Computed values

| Compound | System | Theory | Remark | Enthalpy at 298 K relative to the separated reactants [kJ/mol] |
|---|---|---|---|---|
| reactant-side complex in the gas-phase protolytic ligand exchange PtCl₂(CO)₂ + (CH₃)₃CNH₂ → Pt((CH₃)₃CNH)Cl(CO)₂ + HCl | singlet state | r2SCAN-D4//ωB97X-D3(BJ) | not checked against measurements | -29.9 |
| reactant complex of the gas-phase reaction Si(CH3)3(OCH3) + Si(OH)3(Si(OH)3) → Si(CH3)3(Si(OH)3) + Si(OH)3(OCH3) | singlet; second reactant: a molecular model of an oxygen vacancy, which is an Si-Si bond; surface modeled: silica | PBE0-D3(BJ)//ωB97X-D3(BJ) | not checked against measurements | -41.2 |